First-principles data

With harmonic transition-state theory on r2SCAN+rVV10//rev-vdW-DF2, we obtain for the elementary step Si2Cl6* → SiCl2SiCl3* + Cl* on Si-terminated MoSi2(112) (tetragonal phase) at an initial Cl* coverage of 6.5 nm⁻² (lateral cell area: 1.24 nm²) (remark: the same calculation in rev-vdW-DF2 missed its lab check on clean surfaces' barriers; the surface itself rearranges; the saddle has no imaginary mode on a rigid slab; the layer rearranges into a higher form than its reference, and a lower one may exist; may include a further rebuilding of the surface; the barrier may be too low, as DFT didn't follow the whole path; may be too fast, as any rise to the separated fragments isn't counted) a log10 of the forward rate constant in s⁻¹ (200 °C) of -5.4, a log10 of the forward rate constant in s⁻¹ (300 °C) of -2.2 and a log10 of the forward rate constant in s⁻¹ (400 °C) of 0.1.
With RPBE on r2SCAN geometries, we obtain for a Pt_i center in NiSi2 (Fm-3m) (remark: not checked against measurements; it pushes an atom of Ni off its site) a solution energy (against bulk Pt) of 0.74 eV.
Calculations on a C atom (in C10H24N3W; bonded to N and 3 C; one of 2 alike) of reacted W(NtBu)2(NMe2)2 (split into C10H24N3W (on Al and N) and C2H6N (on Al)) on bare AlN(10-10) (coverage 0.59 per nm²) with HSE06 ΔSCF on r2SCAN+rVV10 geometries (remark: not checked against measurements; other products may be lower) yield a core-level C 1s binding-energy shift (relative to C bonded to N and 3 C in gaseous W(NtBu)2(NMe2)2) of 0.22 eV.
With harmonic transition-state theory on optB88-vdW//rev-vdW-DF2, we obtain for the reaction CH3OH* → CH2OH* + H* on Ru(0001) precovered with 9.8 CO per nm² (1.02 nm² cell) (remark: the same calculation in rev-vdW-DF2 missed its lab check on clean surfaces' barriers) a log10 of the forward rate constant in s⁻¹ (200 °C) of 0.5, a log10 of the forward rate constant in s⁻¹ (300 °C) of 2.6, a log10 of the forward rate constant in s⁻¹ (400 °C) of 4.1 and a log10 of the backward rate constant in s⁻¹ (300 °C, per site at unit coverages) of 4.8.
With HSE06, we obtain for a near-interface V_Ga for Si3N4 on polar-face Al0.25Ga0.75N (IF 1, metal-face (0001) Al0.25Ga0.75N against Si3N4, depth 5.8 Å in Al0.25Ga0.75N, NN: 4 N) (remark: one site in one model; shallow levels aren't counted; the defect moves or rebonds away from this site) a stable charge with the Fermi level at the VBM of Al0.25Ga0.75N of 4 e and a stable charge with the Fermi level at the CBM of Al0.25Ga0.75N of -3 e.
With RPBE//rev-vdW-DF2, we obtain for the reaction IrCl(CO)3* + Si* → Ir(CO)3* + SiCl* on Ir(111) precovered with 7.8 Si per nm² (1.03 nm² cell) (remark: a bond is so stretched that an adsorbate may be little more than its pieces; it may split as it lands; the barrier may be far too high, as the path may not begin at the reactant's lowest pose; only an estimate, as no saddle converged) an activation barrier from the separately adsorbed reactants of 0.88 eV.
With r2SCAN+rVV10, we obtain for the band of the symmetric N-H stretch of weakly hydrogen-bonded NH2 bonded to Si (5 modes per cell) at the reacting site before the step N-MoF5* + NH3 → N-MoF4(NH2)* + HF (earlier: MoF6 binds at N-H and loses F as HF; one surface proton had also moved) on β-Si3N4(0001) with 6.0 NH2 and 6.0 NH per nm² (1.5 nm² cell) (remark: such values missed their lab check in r2SCAN+rVV10) a harmonic wavenumber of the band's lowest mode of 3472 cm-1, a harmonic wavenumber of the band's highest mode of 3538 cm-1, a harmonic wavenumber (as seen by a field normal to the surface) of 3497 cm-1 and a harmonic wavenumber (as seen by a field parallel to the surface) of 3516 cm-1.
Calculations on a Ga atom (bonded to 5 O at 1.88 to 2.04 Å) in non-crystalline In–Ga–Zn oxide with [In]:[Ga]:[Zn] = 2:3:1 (no defects, quench #5) with r2SCAN (remark: such values missed their lab check; a learned potential made the glass) yield a quadrupole coupling C_Q of ⁷¹Ga of 23.9 MHz and a field-gradient asymmetry η of 0.48.
Calculations on the Ca_Zr–Si_Zr pair in m-ZrO2 (charge -1, spin 1/2, about C1 symmetry, nucleus: Zr with 7 O at 2.03 to 2.24 Å, 2.22 Å from the atom with the most spin) with HSE06 (remark: this charge is never the stable one; the isotropic part lacks core polarization) yield an axial ⁹¹Zr hyperfine coupling b (A∥ = a + 2b) of 0.42 MHz.
With optB88-vdW//rev-vdW-DF2, we obtain for bond scission SiH4* → SiH3* + H* on Ni/Si-terminated NiSi(111) bearing 1.9 coadsorbed dimethylaminopropoxide (dmap) per nm² (1.54 nm² cell, dmap: 1-dimethylamino-2-propoxide) (remark: the same calculation in rev-vdW-DF2 missed its lab check on clean surfaces' barriers; the layer has a lower arrangement that the search missed; it binds differently on the clean surface; the clean surface's cell may differ in width; the clean surface's value is doubtful) an energy of the transition state less that on the clean surface, both relative to the gas of 0.06 eV.
With transition-state theory on RPBE//r2SCAN+rVV10, we obtain for the ligand transfer F* + CH3OH → OCH3* + HF, which hands OCH3 to a top Zn atom (originally bonded to 4 F and 1 O) on fluorine-passivated wurtzite ZnO(10-10) with 11.9 fluorine atoms per nm² (A = 1.34 nm² per surface cell) (remark: r2SCAN+rVV10 missed its lab check on barriers; a higher saddle may lie on the way; the surface is metastable, as it has a lower form) a log10 of the rate of crossing the barrier in s⁻¹ (from the gas at 1 Torr, per free site, 150 °C) of -1.8, a log10 of the rate of crossing the barrier in s⁻¹ (from the gas at 1 Torr, per free site, 250 °C) of -1.0 and a log10 of the rate of crossing the barrier in s⁻¹ (from the gas at 1 Torr, per free site, 350 °C) of -0.5.
With r2SCAN+rVV10 on r2SCAN geometries, we obtain for one excess Ag atom in hydrogenated a-SiCN at 21 at.% H (E_F at midgap) (remark: not checked against measurements; the glass is a bond-switching model; no lower charge was tried; the guest binds to a flaw of the glass in some cells) a most stable charge state of -1 e.
With r2SCAN molecular dynamics, we obtain for the recoil ejection of Hf from the surface of reconstructed (001) facet of bare monoclinic HfO2 (kick 50° from the outward normal at a random open azimuth to the Hf atom, which has 5 Hf-O bonds to the surface and lies 0.92 Å below the highest atom, 1.06 nm² cell at 0 K, one trajectory after a recoil of 41.04 eV, the departing fragment being the kicked atoms with any ligands that hung on them, less any that have broken away) (remark: may be off, as the trajectory didn't conserve energy well) a magnetic moment within the departing fragment's atomic spheres (at 113.46 fs) of 0.00 μB, a magnetic moment within the departing fragment's atomic spheres (at 140.83 fs) of 0.00 μB, a magnetic moment within the departing fragment's atomic spheres (at 188.01 fs) of 0.00 μB and a magnetic moment within the departing fragment's atomic spheres (at 240.77 fs) of 0.00 μB.
Calculations on a lone Co adatom on the Si-alloyed Al(111) surface, with Si in 25% of top-layer sites with r2SCAN+rVV10 (remark: this method missed its lab check on metal adatoms; the adatom is metastable, as it's lower once it enters or rearranges the surface; it's partly embedded in the top layer; the added element's arrangement is assumed) yield an adsorption energy from the free atom (negative if bound) of -4.112 eV.
Calculations on MoCl5 adsorbed on α-cristobalite SiO2(101) with 4.9 Si-CH3 per nm² (coverage 0.61 per nm², reacted: split into MoCH3Cl4 (with CH3 from the surface, unbound) and Cl (on Si), 1 Mo-Cl bond opened) with RPBE-D3//r2SCAN+rVV10 (remark: not checked against measurements; other products may be lower) yield a reactive adsorption energy from the gas (negative if exothermic) of -0.38 eV.
Calculations on an In atom (bonded to 4 O and 1 H; to 5 O without the defect; 1.87 Å from the defect) at interstitial H (charge -1; as H on metal; nearest metals Zn at 1.6 Å, In at 1.9 Å, Zn at 2.7 Å, Zn at 3.0 Å and Zn at 3.1 Å) in amorphous indium-zinc oxide (1:3 In:Zn) with r2SCAN (remark: such values missed their lab check, which had only other elements; a learned potential made the glass; usually not the lowest form at this charge) yield a quadrupole coupling C_Q of ¹¹⁵In of -50 MHz and a field-gradient asymmetry η of 0.85.